Simulation summary

BEEF-vdW on rev-vdW-DF2 geometries gives an ordered monolayer of the carboxylic acid C11H5F17O2 (R-COOH → RCOO* + H*, R = 1H,1H,2H,2H-perfluorodecyl, H* on a surface anion) on bare GaN(10-10) (2.43 molecules per nm², 2 per cell) (remark: this kind of calculation missed its lab check; such changes were mostly too negative) a surface-dipole contribution to the work function change on coating (vacuum-level step, no band bending) of 0.02 eV.
optB88-vdW on rev-vdW-DF2 geometries gives an ordered monolayer of the thiol C8H18S (R-SH → RS* + ½ H2, R = octyl) on uncoated RuAl(110) substrate (5.32 molecules/nm², 2 per cell) (remark: this kind of calculation missed its lab check; r2SCAN+rVV10's magnetism here may be an artefact; such changes were mostly too negative; noisy by about 0.05 eV) a ΔΦ of -1.37 eV.
BEEF-vdW on rev-vdW-DF2 geometries predicts that an ordered monolayer of the alcohol C10H5F17O (R-OH → RO* + H*, R = 1H,1H,2H,2H-perfluorodecyl, H* on a surface anion) on uncoated AlN(10$\bar{1}$0) substrate (2.59 molecules/nm², 2 per cell) (remark: this kind of calculation missed its lab check; such changes were mostly too negative) has a surface-dipole contribution to the work function change on coating (vacuum-level step, no band bending) of -0.56 eV.
BEEF-vdW on rev-vdW-DF2 geometries predicts that an ordered monolayer of the thiol C10H5F17S (R-SH → RS* + H*, R = 1H,1H,2H,2H-perfluorodecyl, H* on a surface anion) on uncoated MgO(100) substrate (3.25 molecules/nm², 2 per cell) (remark: this kind of calculation missed its lab check; such changes were mostly too negative; protons moved, so the layer isn't quite the equation's product) has a surface-dipole contribution to the work function change on coating (vacuum-level step, no band bending) of 1.80 eV.